First-principles data

Q: What does r²SCANh give for Hg2 Se1 Te2 Zn1 (space group P3m1, No. 156) (at a pressure of 4 GPa)?
A: The calculated band gap is 0.27 eV.

Task: estimate the HSE06 result for Bi2 Fe1 O6 Sr1 (space group R3, No. 146) (uud spin arrangement).
Answer: calculated band gap 0.85 eV

Q: What does optB88-vdW give for Cu2 O6 Pb1 Sr3 (space group P-1, No. 2) (P-1 ordered phase, 44% dissimilar pairs)?
A: The calculated band gap is 0.00 eV.

Q: What does GGA-PBEsol give for Hg5 Mg1 Se5 Te1 (space group Pmm2, No. 25)?
A: The calculated band gap is 0.00 eV.

Q: What does HSE06 give for Mn1 Pb4 Se2 Te3 (space group I4mm, No. 107) (-1.2% equibiaxial strain in (001)) (remark: not the ground state)?
A: The calculated band gap is 0.74 eV.

Task: estimate the r²SCAN result for Cu1 Ni1 Pt4 W2 (space group P4/nmm, No. 129).
Answer: calculated band gap 0.00 eV

Q: What does PBEsol+D3(BJ) give for Bi1 F1 O1 (space group P3m1, No. 156)?
A: The calculated band gap is 1.70 eV.
Measurements on Bi1 F1 O1 (P4/nmm) find a band gap of 3.64 eV.

Task: estimate the LDA result for Co4 Nb3 Ru5 (space group Pmmm, No. 47).
Answer: calculated band gap 0.00 eV

Task: estimate the HSE06 result for NbPd6Cu (space group Cmmm) (P4/mmm order).
Answer: calculated band gap 0.00 eV

Q: What does AM05 give for PdNi2B (space group Cmcm)?
A: The calculated band gap is 0.00 eV.

Q: What does HSE06 give for Si2CSn (space group Pmm2) (at 1.5 GPa)?
A: The calculated band gap is 0.00 eV.

Q: What does HSE06 give for Al7 Ni1 (space group I4/mmm, No. 139)?
A: The calculated band gap is 0.00 eV.